crystal; case; functional; remark; result
phosphosilicate glass with one P to eight Si (modelled as Si32P4O74); one Kr atom, at one cell's bottleneck, in a ring of 9 Si, 1 P and 10 O atoms, centred 2.29 Å from the nearest atom of the undisturbed glass, closest contact Kr to O 2.78 Å; r²SCAN+rVV10; "not checked against measurements; the glass is a bond-switching model"; "Ea for permeation (highest transition state on the easiest route through the glass vs. the free gas) 1.52 eV; activation energy for diffusion, from the most stable site to the top of the easiest path through the glass 1.52 eV; zero-point vibrational energy correction to the permeation barrier height 0.02 eV"
normal-density amorphous SiO2 generated by bond switching; one H2O molecule; PBE0-D3(BJ) on r²SCAN+rVV10 geometries; "not checked against measurements; the glass is a bond-switching model; in some cells a lower path may be missing"; "gas permeation barrier, taken as the maximum insertion energy along the easiest path through the glass with respect to the free gas (median of 5 supercells) 0.18 eV; median of ETS − E_min for diffusion over 5 cells (TS: highest point of the easiest path through the glass, min: lowest-energy site) 0.67 eV"
amorphous ZrO2; one Ne atom; r²SCAN on r²SCAN+rVV10 geometries; "not checked against measurements; a learned potential made the glass"; "gas permeation barrier, taken as the maximum insertion energy along the easiest path through the glass with respect to the free gas (median of 5 supercells) 3.13 eV; median of ETS − E_min for diffusion over 5 cells (TS: highest point of the easiest path through the glass, min: lowest-energy site) 2.48 eV"
organosilicate glass (SiCOH) with CH3/Si = 1/3 (Si30C10O55H30 model); one HF molecule, at one supercell's bottleneck, with a closest H–O contact of 2.26 Å and its centre 2.5 Å from the nearest atom of the empty host; r²SCAN+rVV10; "not checked against measurements; the glass is a bond-switching model; a lower path may be missing"; "Ea for permeation (highest transition state on the easiest route through the glass vs. the free gas) -0.27 eV; activation energy for diffusion, from the most stable site to the top of the easiest path through the glass 0.28 eV; zero-point vibrational energy correction to the permeation barrier height 0.04 eV"
organosilicate glass (SiCOH) with CH2 as a quarter of its bridges (modelled as Si32C16O48H32); one HCl molecule, at one cell's bottleneck, in a ring of 9 Si, 3 C and 6 O atoms, centred 0.81 Å from the nearest atom of the undisturbed glass, closest contact H to O 1.61 Å; rev-vdW-DF2 on r²SCAN+rVV10 geometries; "not checked against measurements; the glass is a bond-switching model; the top is approximate, as no saddle converged"; "Ea for permeation (highest transition state on the easiest route through the glass vs. the free gas) 1.07 eV; activation energy for diffusion, from the most stable site to the top of the easiest path through the glass 1.53 eV"
amorphous Zr2Al2O7; one He atom, at one cell's bottleneck, in a ring of 2 Al, 2 Zr and 4 O atoms, centred 1.61 Å from the nearest atom of the undisturbed glass, closest contact He to O 2.04 Å; r²SCAN on r²SCAN+rVV10 geometries; "not checked against measurements; a learned potential made the glass; bonds of the glass change"; "Ea for permeation (highest transition state on the easiest route through the glass vs. the free gas) 2.14 eV; activation energy for diffusion, from the most stable site to the top of the easiest path through the glass 1.97 eV"
amorphous Si2N2O; one triplet O2 molecule, at one cell's bottleneck, centred 1.92 Å from the nearest atom of the undisturbed glass, closest contact O to Si 1.99 Å; r²SCAN+rVV10; "not checked against measurements; a learned potential made the glass; the search can miss sites where the gas takes an electron or reacts; for the intact gas, which may also react with the glass; the gas reacts beyond the saddle; the gas is partly an ion, which semilocal DFT favours; some of the gas's spin passes to the glass"; "Ea for permeation (highest transition state on the easiest route through the glass vs. the free gas) 2.39 eV; activation energy for diffusion, from the most stable site to the top of the easiest path through the glass 2.78 eV; zero-point vibrational energy correction to the permeation barrier height 0.05 eV"
hydrogenated amorphous silicon nitride (SiN:H) with 20% H (modelled as Si44N62H26); one Ar atom; PBE0-D3(BJ) on r²SCAN+rVV10 geometries; "not checked against measurements; the glass is a bond-switching model"; "gas permeation barrier, taken as the maximum insertion energy along the easiest path through the glass with respect to the free gas (median of 5 supercells) 3.06 eV; median of ETS − E_min for diffusion over 5 cells (TS: highest point of the easiest path through the glass, min: lowest-energy site) 2.67 eV"
hydrogen-free silicon oxycarbide glass with 9 atomic percent carbon (simulated as Si42C10O64); one Cl2 molecule, in the ring of 12 Si, 2 C and 10 O forming one cell's limiting constriction, whose centre lies 2.88 Å from the nearest atom of the undistorted network, shortest contact 2.93 Å for Cl···O; r²SCAN on r²SCAN+rVV10 geometries; "not checked against measurements; the glass is a bond-switching model; for the intact gas, which may also react with the glass; the top is approximate, as no saddle converged"; "Ea for permeation (highest transition state on the easiest route through the glass vs. the free gas) 0.17 eV; activation energy for diffusion, from the most stable site to the top of the easiest path through the glass 0.37 eV"
a-Si:H supercell of composition H12Si108 (hydrogen atomic fraction 10%); one CH4 molecule, bottleneck of one supercell, 11-atom Si ring, centered 0.84 Å from the nearest atom of the pristine host, shortest guest–host distance 1.86 Å for H···H; PBE0-D3(BJ) on r²SCAN+rVV10 geometries; "not checked against measurements; a learned potential made the glass"; "Ea for permeation (highest transition state on the easiest route through the glass vs. the free gas) 3.06 eV; activation energy for diffusion, from the most stable site to the top of the easiest path through the glass 2.59 eV"
OSG (SiCOH) with one methyl group per Si atom (modeled as Si22C22O33H66); one CO2 molecule, at one supercell's bottleneck, with a closest O–H contact of 2.51 Å and its centre 1.25 Å from the nearest atom of the empty host; r²SCAN+rVV10; "not checked against measurements; the glass is a bond-switching model; the gas only turns or shifts at the saddle; one of the path's saddles is unconfirmed, so the barrier may be too low"; "Ea for permeation (highest transition state on the easiest route through the glass vs. the free gas) 0.01 eV; activation energy for diffusion, from the most stable site to the top of the easiest path through the glass 0.41 eV; zero-point vibrational energy correction to the permeation barrier height 0.02 eV"
a-SiBCN (8 at.% H, Si28B24N54C8H10 supercell); one H2O molecule, at one supercell's bottleneck, with a closest O–H contact of 2.06 Å and its centre 2.17 Å from the nearest atom of the empty host; rev-vdW-DF2 on r²SCAN+rVV10 geometries; "not checked against measurements; the glass is a bond-switching model; for the intact gas, which may also react with the glass; what the saddle joins is unconfirmed; the barrier is only a lower bound for its path"; "Ea for permeation (highest transition state on the easiest route through the glass vs. the free gas) 0.44 eV; activation energy for diffusion, from the most stable site to the top of the easiest path through the glass 1.49 eV"
hydrogenated amorphous carbon (a-C:H) with 36% H (modelled as C96H54); one HCl molecule, at one cell's bottleneck, centred 1.69 Å from the nearest atom of the undisturbed glass, closest contact H to H 2.07 Å; PBE0-D3(BJ) on r²SCAN+rVV10 geometries; "not checked against measurements; the glass is a bond-switching model; for the intact gas, which may also react with the glass"; "Ea for permeation (highest transition state on the easiest route through the glass vs. the free gas) 1.77 eV; activation energy for diffusion, from the most stable site to the top of the easiest path through the glass 2.34 eV"
a-SiOCN (11 at.% H, Si40O40N18C10H14 supercell); one CO molecule, at one cell's bottleneck, in a ring of 11 Si, 1 C, 3 N and 7 O atoms, centred 2.24 Å from the nearest atom of the undisturbed glass, closest contact C to H 2.34 Å; r²SCAN+rVV10; "not checked against measurements; the glass is a bond-switching model; for the intact gas, which may also react with the glass"; "Ea for permeation (highest transition state on the easiest route through the glass vs. the free gas) 0.10 eV; activation energy for diffusion, from the most stable site to the top of the easiest path through the glass 0.46 eV; zero-point vibrational energy correction to the permeation barrier height 0.04 eV"
vitreous Si4O5N2; one H2O molecule; r²SCAN on r²SCAN+rVV10 geometries; "not checked against measurements; a learned potential made the glass; for the intact gas, which may also react with the glass; in some cells a lower path may be missing, or the top is approximate, as no saddle converged"; "gas permeation barrier, taken as the maximum insertion energy along the easiest path through the glass with respect to the free gas (median of 5 supercells) 0.89 eV; median of ETS − E_min for diffusion over 5 cells (TS: highest point of the easiest path through the glass, min: lowest-energy site) 1.32 eV"
borophosphosilicate glass with three B and two P to 14 Si (modelled as Si28B6P4O75); one Ar atom; r²SCAN+rVV10; "not checked against measurements; the glass is a bond-switching model"; "gas permeation barrier, taken as the maximum insertion energy along the easiest path through the glass with respect to the free gas (median of 5 supercells) 0.98 eV; permeation barrier height ΔE‡ + ΔZPE (highest point of the easiest path through the glass minus the free gas, median of 5 cells) 1.01 eV; median of ETS − E_min for diffusion over 5 cells (TS: highest point of the easiest path through the glass, min: lowest-energy site) 1.17 eV; E_top − E_site for diffusion, ZPE included (highest point of the easiest path through the glass above the lowest-energy site, 5-cell median) 1.18 eV"
hydrogenated amorphous silicon carbonitride (SiCN:H) with 21% H (modelled as Si46N32C26H28); one He atom, at one cell's bottleneck, in a ring of 9 Si, 4 C and 5 N atoms, centred 1.49 Å from the nearest atom of the undisturbed glass, closest contact He to H 1.72 Å; rev-vdW-DF2 on r²SCAN+rVV10 geometries; "not checked against measurements; the glass is a bond-switching model"; "Ea for permeation (highest transition state on the easiest route through the glass vs. the free gas) 0.69 eV; activation energy for diffusion, from the most stable site to the top of the easiest path through the glass 0.70 eV"
hydrogenated amorphous silicon carbonitride (SiCN:H) with 39% H (modelled as Si36N22C28H54); one Ne atom, at one cell's bottleneck, centred 2.17 Å from the nearest atom of the undisturbed glass, closest contact Ne to H 2.28 Å; r²SCAN+rVV10; "not checked against measurements; the glass is a bond-switching model"; "Ea for permeation (highest transition state on the easiest route through the glass vs. the free gas) 0.00 eV; activation energy for diffusion, from the most stable site to the top of the easiest path through the glass 0.12 eV; zero-point vibrational energy correction to the permeation barrier height 0.01 eV"
vitreous InGaZnO4; one He atom, at the bottleneck window of one cell, a ring made up of 1 Ga, 2 In, 1 Zn and 4 O, centered 1.52 Å from the nearest atom of the guest-free glass, shortest contact r(He···O) = 2.07 Å; r²SCAN on r²SCAN+rVV10 geometries; "not checked against measurements; a learned potential made the glass"; "Ea for permeation (highest transition state on the easiest route through the glass vs. the free gas) 1.63 eV; activation energy for diffusion, from the most stable site to the top of the easiest path through the glass 1.23 eV"
amorphous SiO_x (x = 1.5) in a supercell of composition Si44O66; one H2O molecule, passing through a ring of 6 Si and 6 O at one periodic cell's bottleneck, centred 2.13 Å from the nearest atom of the undisturbed structure, closest contact 1.79 Å between H of the gas and O of the glass; r²SCAN+rVV10; "not checked against measurements; the glass is a bond-switching model"; "Ea for permeation (highest transition state on the easiest route through the glass vs. the free gas) 0.65 eV; activation energy for diffusion, from the most stable site to the top of the easiest path through the glass 1.32 eV; zero-point vibrational energy correction to the permeation barrier height 0.12 eV"
hydrogenated amorphous silicon-carbon alloy (a-SiC:H) with 42 at.% H (model composition Si40C44H60); one NO molecule, at one supercell's bottleneck, with a closest O–H contact of 1.98 Å and its centre 1.54 Å from the nearest atom of the empty host; PBE0-D3(BJ) on r²SCAN+rVV10 geometries; "not checked against measurements; the glass is a bond-switching model; the search can miss sites where the gas takes an electron or reacts; for the intact gas, which may also react with the glass"; "Ea for permeation (highest transition state on the easiest route through the glass vs. the free gas) 1.63 eV; activation energy for diffusion, from the most stable site to the top of the easiest path through the glass 1.51 eV"
trigonally bonded (sp²) a-BN; one H2 molecule, passing through a ring of 7 B and 7 N at one periodic cell's bottleneck, centred 2 Å from the nearest atom of the undisturbed structure, closest contact 1.93 Å between H of the gas and N of the glass; r²SCAN on r²SCAN+rVV10 geometries; "not checked against measurements; the glass is a bond-switching model; for the intact gas, which may also react with the glass"; "Ea for permeation (highest transition state on the easiest route through the glass vs. the free gas) 1.60 eV; activation energy for diffusion, from the most stable site to the top of the easiest path through the glass 1.69 eV"
porous low-k organosilicate glass (SiCOH) with two methyl groups per three Si atoms (simulated as Si27C18O45H54); one Kr atom, at one supercell's bottleneck, with a closest Kr–H contact of 2.92 Å and its centre 2.56 Å from the nearest atom of the empty host; r²SCAN on r²SCAN+rVV10 geometries; "not checked against measurements; the glass is a bond-switching model"; "Ea for permeation (highest transition state on the easiest route through the glass vs. the free gas) 0.05 eV; activation energy for diffusion, from the most stable site to the top of the easiest path through the glass 0.13 eV"
vitreous Al3O3N; one H2 molecule, in the ring of 5 Al, 1 N and 4 O forming one cell's limiting constriction, whose centre lies 1.87 Å from the nearest atom of the undistorted network, shortest contact 2.02 Å for H···O; r²SCAN on r²SCAN+rVV10 geometries; "not checked against measurements; a learned potential made the glass; bonds of the glass change; for the intact gas, which may also react with the glass"; "Ea for permeation (highest transition state on the easiest route through the glass vs. the free gas) 1.82 eV; activation energy for diffusion, from the most stable site to the top of the easiest path through the glass 1.11 eV"
amorphous HfSiO4; one H2 molecule, at one cell's bottleneck, in a ring of 2 Hf, 4 Si and 6 O atoms, centred 1.89 Å from the nearest atom of the undisturbed glass, closest contact H to O 2.26 Å; r²SCAN+rVV10; "not checked against measurements; a learned potential made the glass"; "Ea for permeation (highest transition state on the easiest route through the glass vs. the free gas) 0.71 eV; activation energy for diffusion, from the most stable site to the top of the easiest path through the glass 0.80 eV; zero-point vibrational energy correction to the permeation barrier height 0.14 eV"
7 at.% F-doped silica glass (SiOF) modeled as Si36F8O68; one Ar atom, bottleneck site of one supercell, within a ring formed by 8 Si and 8 O atoms, centred 1.76 Å from the closest atom of the undistorted network, shortest contact Ar···F = 2.62 Å; PBE0-D3(BJ) on r²SCAN+rVV10 geometries; "not checked against measurements; the glass is a bond-switching model"; "Ea for permeation (highest transition state on the easiest route through the glass vs. the free gas) 1.07 eV; activation energy for diffusion, from the most stable site to the top of the easiest path through the glass 1.28 eV"
vitreous HfAl2O5; one H2O molecule, at one supercell's bottleneck, with a closest H–O contact of 1.45 Å and its centre 1.72 Å from the nearest atom of the empty host; rev-vdW-DF2 on r²SCAN+rVV10 geometries; "not checked against measurements; a learned potential made the glass; bonds of the glass change; for the intact gas, which may also react with the glass; the gas reacts beyond the saddle"; "Ea for permeation (highest transition state on the easiest route through the glass vs. the free gas) 2.17 eV; activation energy for diffusion, from the most stable site to the top of the easiest path through the glass 3.10 eV"
vitreous HfO2; one Ne atom, at one supercell's bottleneck, with a closest Ne–O contact of 2.22 Å and its centre 1.31 Å from the nearest atom of the empty host; r²SCAN+rVV10; "not checked against measurements; a learned potential made the glass; bonds of the glass change; the gas only turns or shifts at the saddle; a lower path may be missing"; "Ea for permeation (highest transition state on the easiest route through the glass vs. the free gas) 2.94 eV; activation energy for diffusion, from the most stable site to the top of the easiest path through the glass 1.97 eV; zero-point vibrational energy correction to the permeation barrier height 0.04 eV"
vitreous Al2SiO5; one H2O molecule, in the ring of 6 Al, 3 Si and 9 O forming one cell's limiting constriction, whose centre lies 1.45 Å from the nearest atom of the undistorted network, shortest contact 1.65 Å for H···O; PBE0-D3(BJ) on r²SCAN+rVV10 geometries; "not checked against measurements; a learned potential made the glass; bonds of the glass change; for the intact gas, which may also react with the glass; one of the path's saddles is unconfirmed, so the barrier may be too low; a lower path may be missing"; "Ea for permeation (highest transition state on the easiest route through the glass vs. the free gas) 0.89 eV; activation energy for diffusion, from the most stable site to the top of the easiest path through the glass 2.03 eV"